First-principles data

At the AMSET without the carriers' screening of phonons (r2SCAN's bands fitted to HSE06's, with spin-orbit coupling) level, orthorhombic Ca₅Sb₂Te₂ (space group Cmce) shows a mobility of holes at 600 K by AMSET of 35 cm²/(V s), a peak power factor with holes at 600 K by AMSET of 3.5 μW/(cm K²), a Seebeck coefficient with 10¹⁹ holes per cm³ at 600 K by AMSET of 239 μV/K, a peak figure of merit with holes at 600 K for an assumed lattice of 0.18, a mobility of holes at 600 K by AMSET along the second-best axis of 45 cm²/(V s) and a rate at which polar phonons scatter holes in the pure crystal at 600 K of 160.2 per ps.

According to AMSET without the carriers' screening of phonons (r2SCAN's bands fitted to HSE06's, with spin-orbit coupling), monoclinic ordered NaIn₀.₅Ga₀.₅Ge₂ (space group Cc) (temperature: 600, bands: hse06, carriers: holes, doping: 19) has a mobility of holes at 600 K by AMSET of 88 cm²/(V s), a mobility of holes at 600 K by AMSET along the second-best axis of 107 cm²/(V s), a share of polar phonons in the pure crystal's scattering of holes at 600 K of 90 %, a rate at which polar phonons scatter holes in the pure crystal at 600 K of 37.0 per ps, a mobility with 10¹⁹ holes per cm³ at 600 K by AMSET of 73 cm²/(V s) and a conductivity with 10¹⁹ holes per cm³ at 600 K by AMSET of 118 S/cm.

According to AMSET without the carriers' screening of phonons (r2SCAN's bands fitted to HSE06's, with spin-orbit coupling), Cu3AuO2 (space group R-3m) (temperature: 600, bands: hse06, carriers: holes, doping: 19) has a mobility of holes at 600 K by AMSET of 20 cm²/(V s), a mobility of holes at 600 K by AMSET along the second-best axis of 23 cm²/(V s), a share of polar phonons in the pure crystal's scattering of holes at 600 K of 83 %, a rate at which polar phonons scatter holes in the pure crystal at 600 K of 58.1 per ps, a mobility with 10¹⁹ holes per cm³ at 600 K by AMSET of 13 cm²/(V s) and a conductivity with 10¹⁹ holes per cm³ at 600 K by AMSET of 20 S/cm.

At the AMSET without the carriers' screening of phonons (r2SCAN's bands fitted to HSE06's, with spin-orbit coupling) level, rhombohedral TaCu₃Te₃Se (space group R3m) (temperature: 600, bands: hse06, carriers: holes, doping: 19) shows a mobility of holes at 600 K by AMSET of 262 cm²/(V s), a mobility of holes at 600 K by AMSET along the second-best axis of 297 cm²/(V s), a share of polar phonons in the pure crystal's scattering of holes at 600 K of 90 %, a rate at which polar phonons scatter holes in the pure crystal at 600 K of 12.4 per ps, a mobility with 10¹⁹ holes per cm³ at 600 K by AMSET of 113 cm²/(V s) and a conductivity with 10¹⁹ holes per cm³ at 600 K by AMSET of 181 S/cm.

At the AMSET without the carriers' screening of phonons (r2SCAN's bands fitted to HSE06's, with spin-orbit coupling) level, monoclinic AgP₂ (silver diphosphide) (space group P2₁/c) (temperature: 600, bands: hse06, carriers: holes, doping: 19) shows a mobility of holes at 600 K by AMSET of 197 cm²/(V s), a mobility of holes at 600 K by AMSET along the second-best axis of 240 cm²/(V s), a share of polar phonons in the pure crystal's scattering of holes at 600 K of 85 %, a rate at which polar phonons scatter holes in the pure crystal at 600 K of 18.1 per ps, a mobility with 10¹⁹ holes per cm³ at 600 K by AMSET of 124 cm²/(V s) and a conductivity with 10¹⁹ holes per cm³ at 600 K by AMSET of 199 S/cm.

At the AMSET without the carriers' screening of phonons (r2SCAN's bands fitted to HSE06's, with spin-orbit coupling) level, BaHgSnP2 (space group Cc) (temperature: 600, bands: hse06, carriers: holes, doping: 19) shows a mobility of holes at 600 K by AMSET of 30 cm²/(V s), a mobility of holes at 600 K by AMSET along the second-best axis of 28 cm²/(V s), a share of polar phonons in the pure crystal's scattering of holes at 600 K of 98 %, a rate at which polar phonons scatter holes in the pure crystal at 600 K of 101.5 per ps, a mobility with 10¹⁹ holes per cm³ at 600 K by AMSET of 27 cm²/(V s) and a conductivity with 10¹⁹ holes per cm³ at 600 K by AMSET of 43 S/cm.

According to AMSET without the carriers' screening of phonons (r2SCAN's bands fitted to HSE06's, with spin-orbit coupling), monoclinic CdAg₄Si₂Te₇ (space group C2) (temperature: 600, bands: hse06, carriers: holes, doping: 19) has a mobility of holes at 600 K by AMSET of 41 cm²/(V s), a mobility of holes at 600 K by AMSET along the second-best axis of 30 cm²/(V s), a share of polar phonons in the pure crystal's scattering of holes at 600 K of 93 %, a rate at which polar phonons scatter holes in the pure crystal at 600 K of 74.7 per ps, a mobility with 10¹⁹ holes per cm³ at 600 K by AMSET of 30 cm²/(V s) and a conductivity with 10¹⁹ holes per cm³ at 600 K by AMSET of 48 S/cm.

At the AMSET without the carriers' screening of phonons (r2SCAN's bands fitted to HSE06's, with spin-orbit coupling) level, InSbSi2Te6 (space group R3) (temperature: 600, bands: hse06, carriers: holes, doping: 19) shows a mobility of holes at 600 K by AMSET of 8 cm²/(V s), a mobility of holes at 600 K by AMSET along the second-best axis of 9 cm²/(V s), a share of polar phonons in the pure crystal's scattering of holes at 600 K of 88 %, a rate at which polar phonons scatter holes in the pure crystal at 600 K of 190.4 per ps, a mobility with 10¹⁹ holes per cm³ at 600 K by AMSET of 7 cm²/(V s) and a conductivity with 10¹⁹ holes per cm³ at 600 K by AMSET of 11 S/cm.

According to AMSET without the carriers' screening of phonons (r2SCAN's bands fitted to HSE06's, with spin-orbit coupling), Cd4Te3S (space group Pmm2) has a mobility of holes at 600 K by AMSET of 18 cm²/(V s), a peak power factor with holes at 600 K by AMSET of 6.9 μW/(cm K²), a Seebeck coefficient with 10¹⁹ holes per cm³ at 600 K by AMSET of 352 μV/K, a peak figure of merit with holes at 600 K for an assumed lattice of 0.31, a mobility of holes at 600 K by AMSET along the second-best axis of 12 cm²/(V s) and a rate at which polar phonons scatter holes in the pure crystal at 600 K of 159.6 per ps.

At the AMSET without the carriers' screening of phonons (r2SCAN's bands fitted to HSE06's, with spin-orbit coupling) level, LuWB4 (space group Pbam) (temperature: 600, bands: hse06, carriers: holes, doping: 19) shows a mobility of holes at 600 K by AMSET of 169 cm²/(V s), a mobility of holes at 600 K by AMSET along the second-best axis of 71 cm²/(V s), a share of polar phonons in the pure crystal's scattering of holes at 600 K of 91 %, a rate at which polar phonons scatter holes in the pure crystal at 600 K of 19.9 per ps, a mobility with 10¹⁹ holes per cm³ at 600 K by AMSET of 140 cm²/(V s) and a conductivity with 10¹⁹ holes per cm³ at 600 K by AMSET of 234 S/cm.

At the AMSET without the carriers' screening of phonons (r2SCAN's bands fitted to HSE06's, with spin-orbit coupling) level, rhombohedral Pb₄CaSe₅ (space group R3̄m) shows a mobility of holes at 600 K by AMSET of 74 cm²/(V s), a peak power factor with holes at 600 K by AMSET of 2.5 μW/(cm K²), a Seebeck coefficient with 10¹⁹ holes per cm³ at 600 K by AMSET of 162 μV/K, a peak figure of merit with holes at 600 K for an assumed lattice of 0.14, a mobility of holes at 600 K by AMSET along the second-best axis of 95 cm²/(V s) and a rate at which polar phonons scatter holes in the pure crystal at 600 K of 129.1 per ps.

At the AMSET without the carriers' screening of phonons (r2SCAN's bands fitted to HSE06's, with spin-orbit coupling) level, α-RuP4 (space group P21/c) (temperature: 600, bands: hse06, carriers: holes, doping: 19) shows a mobility of holes at 600 K by AMSET of 76 cm²/(V s), a mobility of holes at 600 K by AMSET along the second-best axis of 66 cm²/(V s), a share of polar phonons in the pure crystal's scattering of holes at 600 K of 91 %, a rate at which polar phonons scatter holes in the pure crystal at 600 K of 34.8 per ps, a mobility with 10¹⁹ holes per cm³ at 600 K by AMSET of 59 cm²/(V s) and a conductivity with 10¹⁹ holes per cm³ at 600 K by AMSET of 94 S/cm.

At the AMSET without the carriers' screening of phonons (r2SCAN's bands fitted to HSE06's, with spin-orbit coupling) level, Y2Sc2Te3Se2S2 (space group P2/m) shows a mobility of holes at 600 K by AMSET of 6 cm²/(V s), a peak power factor with holes at 600 K by AMSET of 5.7 μW/(cm K²), a Seebeck coefficient with 10¹⁹ holes per cm³ at 600 K by AMSET of 338 μV/K, a peak figure of merit with holes at 600 K for an assumed lattice of 0.21, a mobility of holes at 600 K by AMSET along the second-best axis of 4 cm²/(V s) and a rate at which polar phonons scatter holes in the pure crystal at 600 K of 246.2 per ps.

At the AMSET without the carriers' screening of phonons (r2SCAN's bands fitted to HSE06's, with spin-orbit coupling) level, rhombohedral SnPbCuRh₂Zr₂Li (space group R3m) (temperature: 600, bands: hse06, carriers: holes, doping: 19) shows a mobility of holes at 600 K by AMSET of 27 cm²/(V s), a mobility of holes at 600 K by AMSET along the second-best axis of 28 cm²/(V s), a share of polar phonons in the pure crystal's scattering of holes at 600 K of 92 %, a rate at which polar phonons scatter holes in the pure crystal at 600 K of 73.9 per ps, a mobility with 10¹⁹ holes per cm³ at 600 K by AMSET of 25 cm²/(V s) and a conductivity with 10¹⁹ holes per cm³ at 600 K by AMSET of 40 S/cm.

According to AMSET without the carriers' screening of phonons (r2SCAN's bands fitted to HSE06's, with spin-orbit coupling), orthorhombic ordered ZnSb₀.₅As₀.₅ (space group Pca2₁) (temperature: 600, bands: hse06, carriers: holes, doping: 19) has a mobility of holes at 600 K by AMSET of 197 cm²/(V s), a mobility of holes at 600 K by AMSET along the second-best axis of 125 cm²/(V s), a share of polar phonons in the pure crystal's scattering of holes at 600 K of 97 %, a rate at which polar phonons scatter holes in the pure crystal at 600 K of 31.0 per ps, a mobility with 10¹⁹ holes per cm³ at 600 K by AMSET of 161 cm²/(V s) and a conductivity with 10¹⁹ holes per cm³ at 600 K by AMSET of 258 S/cm.

At the AMSET without the carriers' screening of phonons (r2SCAN's bands fitted to HSE06's, with spin-orbit coupling) level, cubic Au₃Y₃Sb₄ (space group I4̄3d) (temperature: 600, bands: hse06, carriers: holes, doping: 19) shows a mobility of holes at 600 K by AMSET of 27 cm²/(V s), a mobility of holes at 600 K by AMSET along the second-best axis of 27 cm²/(V s), a share of polar phonons in the pure crystal's scattering of holes at 600 K of 91 %, a rate at which polar phonons scatter holes in the pure crystal at 600 K of 41.3 per ps, a mobility with 10¹⁹ holes per cm³ at 600 K by AMSET of 24 cm²/(V s) and a conductivity with 10¹⁹ holes per cm³ at 600 K by AMSET of 38 S/cm.

According to AMSET without the carriers' screening of phonons (r2SCAN's bands fitted to HSE06's, with spin-orbit coupling), cubic Cu₃AgO₂ (space group I4₁32) (temperature: 600, bands: hse06, carriers: holes, doping: 19) has a mobility of holes at 600 K by AMSET of 11 cm²/(V s), a mobility of holes at 600 K by AMSET along the second-best axis of 11 cm²/(V s), a share of polar phonons in the pure crystal's scattering of holes at 600 K of 88 %, a rate at which polar phonons scatter holes in the pure crystal at 600 K of 63.8 per ps, a mobility with 10¹⁹ holes per cm³ at 600 K by AMSET of 8 cm²/(V s) and a conductivity with 10¹⁹ holes per cm³ at 600 K by AMSET of 12 S/cm.

At the AMSET without the carriers' screening of phonons (r2SCAN's bands fitted to HSE06's, with spin-orbit coupling) level, tetragonal CuTlO (space group I4̄m2) (temperature: 600, bands: hse06, carriers: holes, doping: 19) shows a mobility of holes at 600 K by AMSET of 3 cm²/(V s), a mobility of holes at 600 K by AMSET along the second-best axis of 4 cm²/(V s), a share of polar phonons in the pure crystal's scattering of holes at 600 K of 98 %, a rate at which polar phonons scatter holes in the pure crystal at 600 K of 312.5 per ps, a mobility with 10¹⁹ holes per cm³ at 600 K by AMSET of 3 cm²/(V s) and a conductivity with 10¹⁹ holes per cm³ at 600 K by AMSET of 5 S/cm.

At the AMSET without the carriers' screening of phonons (r2SCAN's bands fitted to HSE06's, with spin-orbit coupling) level, monoclinic AgCuAsP₃ (space group P2₁/c) (temperature: 600, bands: hse06, carriers: holes, doping: 19) shows a mobility of holes at 600 K by AMSET of 280 cm²/(V s), a mobility of holes at 600 K by AMSET along the second-best axis of 309 cm²/(V s), a share of polar phonons in the pure crystal's scattering of holes at 600 K of 80 %, a rate at which polar phonons scatter holes in the pure crystal at 600 K of 10.7 per ps, a mobility with 10¹⁹ holes per cm³ at 600 K by AMSET of 156 cm²/(V s) and a conductivity with 10¹⁹ holes per cm³ at 600 K by AMSET of 249 S/cm.

According to AMSET (r2SCAN's bands fitted to HSE06's, with spin-orbit coupling), monoclinic Ni₃Co₂Ti₄ScLi₃Ge₅ (space group C2) (temperature: 600, bands: hse06, carriers: holes, doping: 21) has a mobility of holes at 600 K by AMSET of 14 cm²/(V s), a mobility of holes at 600 K by AMSET along the second-best axis of 14 cm²/(V s), a share of polar phonons in the pure crystal's scattering of holes at 600 K of 94 %, a rate at which polar phonons scatter holes in the pure crystal at 600 K of 70.1 per ps, a mobility with 10²¹ holes per cm³ at 600 K by AMSET of 20 cm²/(V s) and a conductivity with 10²¹ holes per cm³ at 600 K by AMSET of 3241 S/cm.

At the AMSET without the carriers' screening of phonons (r2SCAN's bands fitted to HSE06's, with spin-orbit coupling) level, orthorhombic PtSr₂As₂ (space group Cmc2₁) (temperature: 600, bands: hse06, carriers: holes, doping: 19) shows a mobility of holes at 600 K by AMSET of 10 cm²/(V s), a mobility of holes at 600 K by AMSET along the second-best axis of 8 cm²/(V s), a share of polar phonons in the pure crystal's scattering of holes at 600 K of 96 %, a rate at which polar phonons scatter holes in the pure crystal at 600 K of 165.9 per ps, a mobility with 10¹⁹ holes per cm³ at 600 K by AMSET of 10 cm²/(V s) and a conductivity with 10¹⁹ holes per cm³ at 600 K by AMSET of 16 S/cm.

At the AMSET without the carriers' screening of phonons (r2SCAN's bands fitted to HSE06's, with spin-orbit coupling) level, rhombohedral BiGeTe₃ (space group R3̄) (temperature: 600, bands: hse06, carriers: holes, doping: 19) shows a mobility of holes at 600 K by AMSET of 16 cm²/(V s), a mobility of holes at 600 K by AMSET along the second-best axis of 16 cm²/(V s), a share of polar phonons in the pure crystal's scattering of holes at 600 K of 92 %, a rate at which polar phonons scatter holes in the pure crystal at 600 K of 133.4 per ps, a mobility with 10¹⁹ holes per cm³ at 600 K by AMSET of 15 cm²/(V s) and a conductivity with 10¹⁹ holes per cm³ at 600 K by AMSET of 24 S/cm.

At the AMSET without the carriers' screening of phonons (r2SCAN's bands fitted to HSE06's, with spin-orbit coupling) level, tetragonal HgAsP (space group P4₁2₁2) (temperature: 600, bands: hse06, carriers: holes, doping: 19) shows a mobility of holes at 600 K by AMSET of 44 cm²/(V s), a mobility of holes at 600 K by AMSET along the second-best axis of 31 cm²/(V s), a share of polar phonons in the pure crystal's scattering of holes at 600 K of 95 %, a rate at which polar phonons scatter holes in the pure crystal at 600 K of 87.5 per ps, a mobility with 10¹⁹ holes per cm³ at 600 K by AMSET of 39 cm²/(V s) and a conductivity with 10¹⁹ holes per cm³ at 600 K by AMSET of 63 S/cm.

At the AMSET without the carriers' screening of phonons (r2SCAN's bands fitted to HSE06's, with spin-orbit coupling) level, tetragonal TiCdCu₂Te₄ (space group P4̄2m) (temperature: 600, bands: hse06, carriers: holes, doping: 19) shows a mobility of holes at 600 K by AMSET of 28 cm²/(V s), a mobility of holes at 600 K by AMSET along the second-best axis of 41 cm²/(V s), a share of polar phonons in the pure crystal's scattering of holes at 600 K of 92 %, a rate at which polar phonons scatter holes in the pure crystal at 600 K of 114.4 per ps, a mobility with 10¹⁹ holes per cm³ at 600 K by AMSET of 25 cm²/(V s) and a conductivity with 10¹⁹ holes per cm³ at 600 K by AMSET of 39 S/cm.